formula	space group	theory	volume [Å³/atom]
uranium chromium phosphide (UCrP)	P2₁/m	r²SCAN	16